Simulation summary

[r2SCAN] (0001) CoNi6Ga surface (P-6m2, no. 187): E_surf = 1.83 J/m^2
[r2SCAN] (100) LaTcO2N surface (Pnma, no. 62): E_surf = 1.34 J/m^2
[r2SCAN] (112) Fe5Pt3 surface (I4/mmm, no. 139): E_surf = 2.12 J/m^2
[r2SCAN] (10-13) FeRu3 surface (P6_3/mmc, no. 194): E_surf = 2.82 J/m^2
[r2SCAN] germanium(II) sulfide (GeS) (P6_3mc, no. 186), (0001) face: E_surf = 0.02 J/m^2
[r2SCAN+rVV10] (20-1) Tl4SnS4 surface (P2/m, no. 10): E_surf = 0.25 J/m^2
[r2SCAN] (111) BeSnP2 surface (I-42d, no. 122) (remark: may be polar): E_surf = 1.12 J/m^2
[r2SCAN] (102) NiPd6Sb surface (P4/nmm, no. 129): E_surf = 1.55 J/m^2